Computed values

When CoMnCa2Ba2N4 (space group No. 8) is calculated with r2SCAN, the enthalpy of formation is -0.76 eV atom⁻¹.
We ran LDA on the W3Nb2Ta (110) surface (space group No. 123) (6.8 Å thick film) and found that its density of states N(E) averaged over approximately EF ± 0.2 eV is 0.973 states/eV per atom.
We ran HSE12s on the (010) surface of Sr3In2As4 (space group C2/m) (8.7 Å film) and found that its CBM depth below vacuum is 2.97 eV.
We ran DD-r²SCANH on a zinc atom occupying a silver lattice site in PtAg2F6 (space group No. 148) (1 out of 8) (remark: doubtful: the k-mesh, or the interpolation on it, may be too coarse) and found that its calculated E_gap (HOMO-LUMO) is 0.617 eV.
When a neutral Pd-on-Ge antisite (next to 3 Nb and 6 Pd) in NbPdGe (space group P-62m) (27-atom cell, from the pure elements) is calculated with PBEsol, the defect formation enthalpy ΔHf is 1.15 eV.
We ran vdW-DF3-opt1 on the pseudobrookite TiSc2O5 (001) surface (15.0 Å thick film) (remark: doubtful: it includes the strain energy of another functional's geometry) and found that its γ_surf is 1.26 J m⁻².
We ran r2SCAN on the Co2Ti3 (110) surface (space group No. 123) (8.3 Å thick film) (remark: doubtful: two programs disagree under PBEsol) and found that its density of states N(E) averaged over approximately EF ± 0.2 eV is 0.703 states/eV per atom and its maximum local spin moment is 1.342 Bohr magnetons.
We ran r²SCAN+D3(BJ)-ATM on a neutral Nb vacancy in Ba4ScNb3O12 (space group Im-3m) (40-atom cell, from the pure elements) and found that its defect formation enthalpy ΔHf is 6.22 eV.
We ran r2SCAN on RuWO4 (space group No. 65) and found that its cell volume per atom is 10.9 A^3/atom.
When an arsenic atom occupying a tellurium lattice site in ZnRb2Te2 (space group No. 72) (1 out of 12) is calculated with PBEsol, the substitutional energy is 1.89 eV.
When the SnAg3 (100) surface (space group No. 139) (6.3 Å thick film) is calculated with HSE06, the E_vac − EF is 4.23 eV.
We ran WC on the CoZrGe (100) surface (space group No. 129) (7.6 Å thick film) and found that its density of states N(E) averaged over approximately EF ± 0.2 eV is 0.762 states/eV per atom.
We ran MGGAC on PtNi (space group No. 156) and found that its net magnetization is 0.61 μB per atom. When PtNi (disordered, Fm-3m) is measured, the saturation moment per atom is 0.25 μB (disordered, vibrating sample magnetometer).
When InRhIrTi (space group No. 119) is calculated with r2SCAN, the length of lattice vector a is 4.217 angstrom and the c is 7.010 angstrom.
When the CrCdTlCl6 (11-20) surface (space group No. 149) (9.7 Å thick film) is calculated with r²SCAN+rVV10, the CBM depth below vacuum is 5.47 eV.
When Ni2Pt2Co3Fe3 (space group No. 99) is calculated with HSE06, the density of states N(E) averaged over approximately EF ± 0.2 eV is 0.258 states/eV per atom, the degree of spin polarisation around EF is -24.48 % and the maximum local spin moment is 3.343 Bohr magnetons.